PBEsol gives B3As2Sb [Imm2] a computed lowest direct band-gap energy E_dir of 1.282 eV.
TPSSh gives La2O5Se [#39] (under 8 GPa) a computed lowest direct band-gap energy E_dir of 4.001 eV.
HSE06+D3 predicts that hafnium tungstate [#164] (under biaxial strain of +1.6% in the (0001) plane) has a computed lowest direct band-gap energy E_dir of 5.343 eV, a strain-induced change in total energy of 3.697 meV/atom and an avg. in-plane stress (+ = tension) of 2.202 GPa.
HISS gives ordered Sr0.5Ca0.5PbO3 [#26] a computed lowest direct band-gap energy E_dir of 1.925 eV.
HSE06 gives ordered In0.25Ga0.75P0.75As0.25 [#38] (uniaxial strain ∥ [001]: +1%) a computed lowest direct band-gap energy E_dir of 1.665 eV, a strain-induced change in total energy of 0.616 meV/atom and a stress along the uniaxial loading direction (positive for tension) of 0.894 GPa.
r2SCANh gives magnesium aluminate [#63] ([001] axis strained by +1%, remaining dimensions unchanged) a computed lowest direct band-gap energy E_dir of 6.952 eV.
HSE06 gives MgCdSeTe [R3m] (at 4 GPa) a computed lowest direct band-gap energy E_dir of 1.957 eV.
DD-PBE0 predicts that Al5AsN2P2 [#119] (under 1.5 GPa) has a computed lowest direct band-gap energy E_dir of 2.559 eV.
In the lab, unstrained ZnS (4H, P63mc) shows a band gap of 3.85 eV. PBEsol gives 4H-zinc sulfide ([0001] axis strained by +1.6%, remaining dimensions unchanged) a computed lowest direct band-gap energy E_dir of 2.009 eV.
LDA predicts that ordered Ga0.5Al0.5P0.5Sb0.5 [#115] has a computed lowest direct band-gap energy E_dir of 0.346 eV.
HSE06 gives orthorhombic CsPbBr3 [Pnma] (-0.8% uniaxial strain along [010]) a computed lowest direct band-gap energy E_dir of 3.865 eV.
HSE06 gives Ruddlesden-Popper Sr2TiO4 [I4/mmm] (+4.5% shear strain between [100] and [001]) a computed lowest direct band-gap energy E_dir of 3.616 eV.
HSE06 gives ordered Cd0.5Hg0.25Zn0.25Te [#115] a computed lowest direct band-gap energy E_dir of 1.162 eV.
PBEsol gives BrLuMoO4 [#2] (uniaxial strain ∥ [001]: +0.8%) a computed lowest direct band-gap energy E_dir of 2.197 eV.
LDA predicts that MgP2 [#33] has a computed lowest direct band-gap energy E_dir of 1.499 eV.
SCAN gives stannite-type CuInS4Zn2 a computed lowest direct band-gap energy E_dir of 1.134 eV.